formula  symmetry  system  observed  functional  remark  E_vac − E_CBM [eV]
GaSc2N3  P-3m1  (10-10) surface, 5.5 Å film  -  DFT-PBEsol  -  3.41
galena (lead sulfide)  Fm-3m  (110) surface plane, t_film = 4.2 Å  PbS (Fm-3m): electron affinity 4.6 eV (300 K)  DFT-PBEsol  -  3.11
monoclinic ZrHfS2Se2  Cm  isolated sheet, 1 monolayer  -  HSE06@PBE  -  4.72
2H-WSSe  P63mc  isolated sheet, 3-layer  -  r2SCAN+D3(BJ)  doubtful  3.42
monoclinic MgGeO3 (magnesium metagermanate)  C2/m  (001) surface plane, t_film = 17.2 Å  -  DFT-PBE  -  4.83
3R-molybdenum disulfide  R3m  isolated sheet, 1 monolayer  MoS2 (P63/mmc): electron affinity 4 eV  DFT-r2SCAN  -  4.27
α-quartz silica(0001)  -  t_film = 9.1 Å  SiO2 (phase not stated): electron affinity 0.9 eV  DFT-PBEsol  -  4.69
SnS2 (tin disulfide)  -  isolated sheet  -  DFT-PBE  -  5.23
rhombohedral ordered Mg0.5Zn0.5O(11-20)  R-3m  t_film = 7.6 Å  -  DFT-PBE  -  4.16
orthorhombic LiGaO2 (lithium gallate)  Pna21  (100) surface plane, t_film = 8.1 Å  -  DFT-HSE06  -  3.24
tetragonal SnSi2Ge3(100)  I-4m2  slab thickness 4.0 Å, H-passivated  -  HSE06@PBE  -  2.90
CdMgTe2  P3m1  (11-20) surface, 4.6 Å film  -  DFT-PBEsol  -  3.20
NaGaO2 (sodium gallate)  -  isolated sheet  -  DFT-PBE  doubtful  1.24
monoclinic SnPb3O4  Pm  isolated sheet, 2-layer  -  PBE+D3(BJ)  doubtful  3.31
wurtzite magnesium oxide(10-10)  -  t_film = 8.6 Å  MgO (rocksalt, Fm-3m): electron affinity 0.85 eV (300 K)  DFT (LDA)  -  2.95
monoclinic MoWS3Se  Pm  isolated sheet, 1 monolayer  -  optB86b-vdW  doubtful  4.33